First-principles data

| formula | symmetry | case | functional | remark | result |
|---|---|---|---|---|---|
| double perovskite IrZnLa₂O₆ | - | - | GGA-PBEsol | - | net moment 0.1 μB per atom |
| RhIn2 | Fm-3m | (111) surface, 14.5 Å film | r2SCAN+SOC | - | surface energy 0.9 J/m² |
| MnV2O4 | I41/amd | Pb substituting for V, 1 in 8 | PBEsol+U | not the ground state | spin polarisation near the Fermi level 99.09 %; net spin moment of the cell 33 μB; largest spin moment on one atom 4.583 μB |
| Sc₄NS | C2/m, no. 12 | - | vdW-DF2 | - | density of states within about 0.4 eV of the Fermi level 0.719 states/eV per atom |
| BiSbTe₃ | R3m, no. 160 | - | PET-OMAD-S+D3(BJ) (machine-learned potential) | - | volume 31 Å³ per atom |
| ilmenite-type TiZnO₃(101̄1) slab | R3̄, no. 148 | t_film = 8.4 Å | GGA-PBEsol | - | electron affinity 4.0 eV |
| Ga₆PAs₄Sb | Pmm2, no. 25 | neutral Sb(Ga) (site 3 of 6), 24 atoms/cell | r²SCAN | - | mean outward shift of the defect site's first shell of neighbours 0.264 Å; largest shift of a host atom 0.310 Å |
| Ir₂TaZrSi₂ | P2₁/m, no. 11 | Mo(Ta), 1 of 4 replaced | HISS | - | density of states within about 0.4 eV of the Fermi level 0.329 states/eV per atom |
| MgCo4Ge6 | I-42m | (100) surface, 9.1 Å film | r²SCAN | - | net moment 0.2 μB per atom |
| AuK₅P₂(112̄0) slab | R3̄m, no. 166 | t_film = 11.1 Å | HSE | - | ionization potential 2.4 eV |
| Al₃Cu | R3̄m, no. 166 | - | HSE | - | density of states within about 0.2 eV of the Fermi level 0.320 states/eV per atom |
| RhZrAs | Pnma, no. 62 | Cu(Rh), 25% Cu substitution | HISS | - | density of states within about 0.4 eV of the Fermi level 0.331 states/eV per atom |
| Y2CI2 | R-3m | sheet, 1 layer | rSCAN | doubtful: it includes the strain energy of another functional's geometry | energy of formation -1.3 eV per atom |
| SnCdGe₂O₆(001) slab | C2/c, no. 15 | t_film = 5.3 Å | SG4 | - | ionization potential 6.1 eV |
| chalcopyrite AgAlS2 | I-42d | Rh substituting for Ag, 1 in 10 | r²SCAN | - | lattice constant a 5.705 Å; lattice constant c 10.35 Å; mean distance from the doped site to its 4 nearest neighbours 2.447 Å; change in volume per atom -0.838 % |
| Pd₂Se₃ | - | neutral V(Pd) in a sheet, 20 atoms/cell | r²SCAN | - | work function 5.4 eV |